DFT results

Q: What does HSE06 hybrid DFT give for calcite-type iron borate?
A: The E_f is -2.1 eV atom⁻¹.